First-principles data

* monoclinic Na₂CrV₂Se₆ [C2/m, No. 12]: DFT (r2SCAN) closest Cr–Se contact distance 2.51 Å, closest V–Se contact distance 2.51 Å, closest Na–Se contact distance 2.93 Å
* Sr2Cu4AuGe3 [P-4m2]: DFT (r2SCAN) closest Cu–Ge contact distance 2.44 Å, closest Cu–Au contact distance 2.55 Å, closest Sr–Cu contact distance 3.28 Å
* orthorhombic YSc₂Zr [Amm2, No. 38]: DFT (r2SCAN) shortest Sc–Sc distance 3.00 Å, closest Y–Sc contact distance 3.17 Å, closest Sc–Zr contact distance 3.23 Å
* Hf3Ge [P42/n]: DFT (r2SCAN) closest Hf–Ge contact distance 2.75 Å